DFT results

[DFT (LDA)] TiCrN2 (P4/mmm, no. 123), under uniaxial strain of -3% in the [001] direction: N(E) within ~0.2 eV of E_F = 0.514 states/eV per atom, average Fermi velocity = 4.087 10⁵ m/s, spin polarization ratio near the Fermi energy = 20.34 %, largest local magnetic moment (spin contribution) = 1.888 μB